Crystal	Method	Remark	Result
N-on-Se substitutional defect in unsupported monolayer 2H-WSe2 subjected to 2% equibiaxial compression	HSE06	a lower bound, as the guest's own compounds aren't counted; not checked against measurements	E_form of the neutral defect, W-rich, N reference: N2 gas 0.44 eV; E_form of the neutral defect, Se-rich, N reference: N2 gas 1.39 eV
S-site In in free-standing 2H-WS2 single layer	HSE06	not checked against measurements	formation energy in the 0 charge state from solid In and α-S 3.41 eV
Mo-site Mg in free-standing 2H-MoS2 single layer	rev-vdW-DF2	a lower bound, as the guest's own compounds aren't counted; not checked against measurements	E_f(q = 0), Mo-rich, μ_Mg = μ(hcp Mg) 3.64 eV; E_f(q = 0), S-rich, μ_Mg = μ(hcp Mg) 0.96 eV